Task: estimate the PW91 result for Cd3Hg2Zn2Te7 (No. 160) (biaxially strained by +1.5% in the (0001) plane).
Answer: energy relative to the unstrained cell 3.333 meV/atom and mean in-plane stress, positive in tension 1.091 GPa

Task: estimate the DFT-PBEsol result for K2AgVSe4 (No. 70) (biaxially strained by -1% in the (001) plane).
Answer: energy relative to the unstrained cell 1.006 meV/atom and mean in-plane stress, positive in tension -0.553 GPa

Q: What does DFT (LDA) give for ZrMoS4 (P-6m2) (+1.5% uniaxial strain along [11-20])?
A: The energy relative to the unstrained cell is 1.695 meV/atom and the uniaxial stress, positive in tension is 1.986 GPa.

Q: What does DFT-PBE give for Pb3ZrTi2O9 (No. 35) (applied [010]–[100] shear of +4.5%)?
A: The energy relative to the unstrained cell is 4.798 meV/atom and the shear stress is 2.392 GPa.